W(C₂H₅)F₂/W(110) adsorption system | rev-vdW-DF2 (remark: this method missed its lab check) | formation energy (reference phases: W(s), CH₄(g), HF(g), H₂(g)): -1.17 eV
amorphous In₂O₃ with one O atom replaced by F, at an O site originally bonded to In at 2.05 Å, In at 2.11 Å, In at 2.20 Å, In at 2.23 Å, Fermi level at the conduction band minimum, against ½F2 and ½O2 | HSE06 (relaxed in HSE06) (remark: a learned potential made the glass; not checked against measurements; one site in one model) | ΔE_f (charge +1): -1.42 eV
CH adsorbed on Rh(111) precovered with 4.0 CHC per nm², 1.01 nm² cell | r²SCAN+rVV10//rev-vdW-DF2 (remark: the same calculation in rev-vdW-DF2 missed its lab check on clean surfaces; the surface itself rearranges; the slab's lower magnetic state isn't used) | E_f (vs. CH₄(g), H₂(g)): 0.67 eV | change in adsorbate binding energy from the clean surface (positive = weakened, negative = strengthened): 0.07 eV
self-trapped holes (a peroxide at charge +2) in amorphous In-Ga-Zn oxide (In:Ga:Zn = 2:1:1), on atoms within a few Å of an O site at the top of the valence band, originally bonded to Ga at 1.94 Å, Zn at 1.95 Å, In at 2.06 Å, Fermi level at the conduction band minimum, against the perfect film | r2SCAN (remark: a learned potential made the glass; not checked against measurements, and a related check on crystals missed; a single hole may be bound too weakly; one site in one model) | ΔE_f (charge +1): 1.39 eV